[PBEsol] NaAgAl₂S₂Te₂ [C2, no. 5]: CBM effective mass = 0.21 mₑ
[HISS] Pb₃Sn₂Se₄Te [R3m, no. 160]: CBM effective mass = 0.18 mₑ
[r2SCAN] HgBe₂SSe₂ [P3m1, no. 156]: CBM effective mass = 0.18 mₑ
[r2SCAN] Rb₂AcYTe₃S [Pm, no. 6]: CBM effective mass = 0.54 mₑ
[r2SCAN] BaMg₂Pb₃S₆ [C2/m, no. 12]: CBM effective mass = 0.33 mₑ
[PBEsol] LiYPtSi [F-43m]: CBM effective mass = 0.51 mₑ
[r2SCAN] Ba4MgTe5 [I4/mmm]: CBM effective mass = 0.42 mₑ
[r2SCAN] Na₂AcYTeS₃ [Pm, no. 6]: CBM effective mass = 0.57 mₑ
[EV93] Mg2V2O7 [C2/m] (remark: doubtful): CBM effective mass = 2.38 mₑ
[HSE06] BaSbO₃ [P1̄, no. 2] (remark: doubtful): CBM effective mass = 0.29 mₑ
[HSE06] Mg₃ScGaO₆ [R3m, no. 160]: CBM effective mass = 0.49 mₑ
[HISS] Cu₂Al₂Te₃Se [C2, no. 5]: CBM effective mass = 0.22 mₑ